According to DFT-HSE06, In_Si point defect close to the interface of amorphous SiO2 on amorphous InGaZnO4 (1.4 Å from interface 1 in a-SiO2, coordinated by 4 O) (remark: one site in one model; shallow levels aren't counted) has a stable charge with the Fermi level at the VBM of amorphous InGaZnO4 of 1 e and a stable charge with the Fermi level at the CBM of amorphous InGaZnO4 of -1 e.
According to DFT-r2SCAN, N_O point defect close to the interface of amorphous Al2O3 on amorphous InGaZnO4 (a-Al2O3 side, 0.4 Å from interface 2, local coordination 2 Al + 2 In) (remark: one site in one model; shallow levels aren't counted; includes a wider rearrangement of the stack; a more oxidized form may be more stable) has a stable charge with the Fermi level at the VBM of amorphous InGaZnO4 of 5 e and a stable charge with the Fermi level at the CBM of amorphous InGaZnO4 of -1 e.